DFT results

* Pb₂ZrNbO₆ (P4/mmm, tetragonal), at 20 GPa: DFT-r2SCAN DOS within ~0.2 eV of E_F 0.318 states/eV per atom
* VWSi₄ (Cmmm, orthorhombic), -0.5% uniaxial strain along [100]: DFT (LDA) DOS within ~0.2 eV of E_F 0.323 states/eV per atom
* TaMoSSe₃ (P3m1, trigonal), -2% biaxial strain in the (0001) plane: PBE+D3(BJ) DOS within ~0.2 eV of E_F 0.452 states/eV per atom, E(ε) − E(0) 12.14 meV per atom, mean biaxial stress (tension positive) -4.827 GPa
* Pt2Ge3 (P-3m1): DFT-PBE DOS within ~0.2 eV of E_F 0.485 states/eV per atom, isotropically averaged Drude plasma energy 6.831 eV, ab-plane unscreened plasma frequency 7.337 eV, Drude ħω_p (c-axis component) 5.685 eV, orientation-averaged ρλ product 9.101 10⁻¹⁶ Ω m², basal-plane ρλ 8.003 10⁻¹⁶ Ω m²